DFT results

1. HfY2CaN4 (P2/m): r²SCAN volume per atom 13.7 A^3/atom
2. Mn2Pr4As5 (P-3m1): r²SCAN volume per atom 25.3 A^3/atom
3. La6Pt13Al4 (Im-3m): r²SCAN volume per atom 20.1 A^3/atom
4. Ru3Al2Sn (P4/mmm): r²SCAN volume per atom 14.3 A^3/atom
5. InPdNiTi (F-43m): r²SCAN volume per atom 15.3 A^3/atom
6. GeIrSe4 (C2/m): r2SCAN+rVV10 volume per atom 21.7 A^3/atom
7. RuUSb2 (P4/nmm): r²SCAN volume per atom 22.9 A^3/atom
8. Ba2Mg3H10 (C2/m): r²SCAN volume per atom 12.7 A^3/atom
9. La2InN3 (C2/c): r²SCAN volume per atom 17.4 A^3/atom
10. Ce2AsI2 (P-3m1): r2SCAN+rVV10 volume per atom 35.3 A^3/atom
11. La5Se4S (I4/mmm): r2SCAN+rVV10 volume per atom 27.5 A^3/atom
12. TiRhSr2O6 (Fm-3m): r²SCAN volume per atom 11.9 A^3/atom